Computed values

Formula  Space group  Theory  Result
TlTe (thallium monotelluride)  I4/mcm, tetragonal  r2SCAN+rVV10  thallium 6s occupation number per atom 1.8; occupied Tl 6s band centre relative to E$_F$ -4.98 eV; thallium 6p occupation number per atom 1.2; tellurium 5s occupation number per atom 1.8; occupied Te 5s band centre relative to E$_F$ -10.69 eV; tellurium 5p occupation number per atom 4.1
ZrPt$_5$Sb  P4/mmm, tetragonal  r2SCAN  antimony 5p occupation number per atom 3.3; occupied Sb 5p band centre relative to E$_F$ -4.99 eV